DFT results

Formula  Symmetry  System  Theory  Remark  Result
InSbSe3  Cmc21, orthorhombic  uniaxial strain ∥ [100]: +1.5%  r2SCAN+D3(BJ)  -  longest Se bond length in the first coordination shell 3.068 Å; average transverse strain -0.633 %
MgNb2Ir3  P4/mmm, tetragonal  -  LDA  doubtful: it includes the strain energy of another functional's geometry  E_form -0.5 eV atom⁻¹
ordered LaZn0.5Cd0.5  Pmm2, orthorhombic  -  r2SCAN+rVV10  -  volume per atom 27 A^3/atom
ZrIr2Zn  Fm-3m  -  PET-OMAD-S (machine-learned potential)  -  volume per atom 15 A^3/atom